- isolated Ir adatom on monolayer WSe2 under 3% biaxial tensile strain: r2SCAN+rVV10 closest Se separation at the diffusion saddle point (lowest-barrier hop) 2.23 angstrom, height h at the TS of the most favorable hop, above the top atom of the clean surface 1.86 angstrom, q_Bader(TS), lowest-barrier hop -0.12 e, adatom local spin magnetic moment, magnitude, by Hirshfeld analysis at the saddle of the minimum-barrier hop 0.97 Bohr magnetons
- Sb_1 on monolayer MoSe2: r2SCAN+rVV10 minimum adatom–Se distance in the ground-state adsorption geometry 3.50 angstrom, adatom z coordinate at its ground-state site, with the clean surface's topmost atom at z = 0 2.94 angstrom, q_Bader at the most stable adsorption site 0.09 e, absolute Hirshfeld spin moment of the adatom at its most stable site 2.56 Bohr magnetons